Simulation summary

Compound & Symmetry & Functional & Result \\
\hline
Sc4SnBiO & Cmcm & DFT (r2SCAN) & Fermi-level density of states 0.57 per eV per atom \\
Bi5 La8 Se1 & I$\bar{4}$, no. 82 & r²SCAN+rVV10 & principal EFG component V$_{zz}$ at the Se site 7.50 ×10²¹ V/m²; η$_Q$(Se) 0.00 \\
Dy1 O6 Sb1 Sr2 & P2$_1$/c, no. 14 & DFT (r2SCAN) & C$_{11}$ 241 GPa; C$_{12}$ 116 GPa; C$_{13}$ 89.5 GPa; C$_{22}$ 242 GPa; C$_{23}$ 79.5 GPa; C$_{33}$ 273 GPa \\
β-V$_3$S & - & DFT (r2SCAN) & Fermi-level density of states 0.63 per eV per atom \\